Calculated properties

the reaction ZnCl* + H* → Zn* + HCl* on Cu(111); harmonic transition-state theory on optB88-vdW//rev-vdW-DF2 (remark: the same calculation in rev-vdW-DF2 missed its lab check on barriers); log10 of the forward rate coefficient in s⁻¹ per surface site at 200 °C, for unit coverages of the reactants: -1.1; log10 of the forward rate coefficient in s⁻¹ per surface site at 300 °C, for unit coverages of the reactants: 1.5; log10 of the forward rate coefficient in s⁻¹ per surface site at 400 °C, for unit coverages of the reactants: 3.3; log₁₀(k_−1/s⁻¹), reverse step, per site with θ = 1 for each reacting adsorbate, T = 300 °C: 10.8
N2* → 2 N* on Mo(111); harmonic transition-state theory on RPBE//rev-vdW-DF2; log10(k_f/s⁻¹) at 200 °C: 11.4; log10(k_f/s⁻¹) at 300 °C: 11.7; log10(k_f/s⁻¹) at 400 °C: 11.9; log₁₀(k_−1/s⁻¹), reverse step, per site with θ = 1 for each reacting adsorbate, T = 300 °C: -3.3; log10 of the reactive sticking probability at 300 °C: -1.1
reaction Hf(N(CH3)2)(NH2)* → Hf(N(CH3)2)* + NH2* on Hf/N-terminated HfN(100); harmonic transition-state theory on r2SCAN+rVV10//rev-vdW-DF2 (remark: the same calculation in rev-vdW-DF2 missed its lab check on barriers; the program warned about an electronic state); log10(k_f/s⁻¹) at 200 °C: -2.9; log10(k_f/s⁻¹) at 300 °C: -0.2; log10(k_f/s⁻¹) at 400 °C: 1.8; log₁₀(k_−1/s⁻¹), reverse step, per site with θ = 1 for each reacting adsorbate, T = 300 °C: 11.7
the reaction Ta(NH)Cl4* → TaNCl4* + H* on N-terminated ε-TaN(10-11); harmonic transition-state theory on rev-vdW-DF2 (remark: this method missed its lab check on barriers; a bond is so stretched that an adsorbate may be little more than its pieces; the barrier may be far too high, as the path may not begin at the reactant's lowest pose); log10(k_f/s⁻¹) at 200 °C: -6.9; log10(k_f/s⁻¹) at 300 °C: -3.5; log10(k_f/s⁻¹) at 400 °C: -1.2
reaction RuO(EtCp)* → Ru(EtCp)* + O* on Ru(10-15); harmonic transition-state theory on rev-vdW-DF2 (remark: this method missed its lab check on barriers); log10(k_f/s⁻¹) at 200 °C: 7.3; log10(k_f/s⁻¹) at 300 °C: 8.4; log10(k_f/s⁻¹) at 400 °C: 9.1; log₁₀(k_−1/s⁻¹), reverse step, per site with θ = 1 for each reacting adsorbate, T = 300 °C: 2.0
surface reaction AlCl2_ads → AlCl_ads + Cl_ads on single-crystal Rh(111); harmonic transition-state theory on r2SCAN+rVV10//rev-vdW-DF2 (remark: the same calculation in rev-vdW-DF2 missed its lab check on barriers; the slab's lower magnetic state isn't used); log10(k_f/s⁻¹) at 200 °C: 10.7; log10(k_f/s⁻¹) at 300 °C: 11.0; log10(k_f/s⁻¹) at 400 °C: 11.2; log₁₀(k_−1/s⁻¹), reverse step, per site with θ = 1 for each reacting adsorbate, T = 300 °C: 8.9
reaction N2* → 2 N* on Si-terminated C54-TiSi2(111); harmonic transition-state theory on r2SCAN+rVV10//rev-vdW-DF2 (remark: the same calculation in rev-vdW-DF2 missed its lab check on barriers); log10(k_f/s⁻¹) at 200 °C: 3.9; log10(k_f/s⁻¹) at 300 °C: 5.2; log10(k_f/s⁻¹) at 400 °C: 6.2; log₁₀(k_−1/s⁻¹), reverse step, per site with θ = 1 for each reacting adsorbate, T = 300 °C: -12.7; log10 of the reactive sticking probability at 300 °C: -7.6
reaction Co(CH2CHCH2)* + O* → Co* + CH2CHCH2O* on Co(0001); harmonic transition-state theory on r2SCAN+rVV10//rev-vdW-DF2 (remark: the same calculation in rev-vdW-DF2 missed its lab check on barriers; the saddle is only one stage's, and another may be higher; DFT didn't follow the whole path); log10 of the forward rate coefficient in s⁻¹ per surface site at 200 °C, for unit coverages of the reactants: -4.6; log10 of the forward rate coefficient in s⁻¹ per surface site at 300 °C, for unit coverages of the reactants: -1.5; log10 of the forward rate coefficient in s⁻¹ per surface site at 400 °C, for unit coverages of the reactants: 0.7; log₁₀(k_−1/s⁻¹), reverse step, per site with θ = 1 for each reacting adsorbate, T = 300 °C: 3.8
Al(C2H5)2(CH3)(ads) → Al(C2H5)(CH3)(ads) + C2H5(ads) on Al3Ta(110) with Al termination; harmonic transition-state theory on rev-vdW-DF2 (remark: this method missed its lab check on barriers); log10(k_f/s⁻¹) at 200 °C: 10.6; log10(k_f/s⁻¹) at 300 °C: 11.1; log10(k_f/s⁻¹) at 400 °C: 11.4; log₁₀(k_−1/s⁻¹), reverse step, per site with θ = 1 for each reacting adsorbate, T = 300 °C: 10.2; log10 of the reactive sticking probability at 300 °C: 0.0
surface reaction BF(ads) → B(ads) + F(ads) on Ir(111); harmonic transition-state theory on rev-vdW-DF2 (remark: this method missed its lab check on barriers); log10(k_f/s⁻¹) at 200 °C: -15.4; log10(k_f/s⁻¹) at 300 °C: -10.5; log10(k_f/s⁻¹) at 400 °C: -7.0; log₁₀(k_−1/s⁻¹), reverse step, per site with θ = 1 for each reacting adsorbate, T = 300 °C: 8.2
surface reaction Al(CH3)2F_ads → Al(CH3)2_ads + F_ads on single-crystal W(110); harmonic transition-state theory on optB88-vdW//rev-vdW-DF2 (remark: the same calculation in rev-vdW-DF2 missed its lab check on barriers; a bond is so stretched that an adsorbate may be little more than its pieces); log10(k_f/s⁻¹) at 200 °C: 7.6; log10(k_f/s⁻¹) at 300 °C: 8.7; log10(k_f/s⁻¹) at 400 °C: 9.5
the reaction CCCCC* → CCC* + C2* on Ni/Si-terminated NiSi(111); harmonic transition-state theory on rev-vdW-DF2 (remark: this method missed its lab check on barriers; the surface itself rearranges); log10(k_f/s⁻¹) at 200 °C: 1.3; log10(k_f/s⁻¹) at 300 °C: 3.5; log10(k_f/s⁻¹) at 400 °C: 5.0